First-principles data

Q: What does DFT-PBEsol give for a (001) film of SnAuCu (about 13 Å thick)?
A: The density of states within about 0.2 eV of the Fermi level is 0.339 states/eV per atom.

Task: estimate the DFT (r2SCAN) result for a (0 1 0)-oriented NiMg3C4 surface (Immm) (10.8 Å film).
Answer: density of states within about 0.2 eV of the Fermi level 0.290 states/eV per atom

Task: estimate the r2SCAN+D4 result for a (111) film of Al3Li (about 12 Å thick) (remark: doubtful).
Answer: density of states within about 0.2 eV of the Fermi level 0.374 states/eV per atom

Task: estimate the r2SCAN+SOC result for the (1 0 0) surface plane of white tin (tin) (14.5 Å film).
Answer: density of states within about 0.2 eV of the Fermi level 0.475 states/eV per atom

Q: What does DFT (r2SCAN) give for a (0 0 1)-oriented CrB-type calcium monosilicide surface (Cmcm) (9.7 Å film) (remark: doubtful)?
A: The density of states within about 0.2 eV of the Fermi level is 0.211 states/eV per atom.

Task: estimate the DFT-PBEsol result for a (11-20)-oriented ScY surface (P-6m2) (6.9 Å film).
Answer: density of states within about 0.2 eV of the Fermi level 1.831 states/eV per atom

Q: What does revPBE give for a (001) film of CoFe (about 8 Å thick ({110} on the underlying cubic axes), with Mn for the outermost Fe)?
A: The density of states within about 0.2 eV of the Fermi level is 1.534 states/eV per atom, the spin polarisation near the Fermi level is -17.10 % and the largest spin moment on one atom is 2.556 μB.

Q: What does DFT (r2SCAN) give for Cu2STe (P4mm)?
A: The density of states within about 0.2 eV of the Fermi level is 0.577 states/eV per atom and the mean Fermi velocity is 4.620 10⁵ m/s.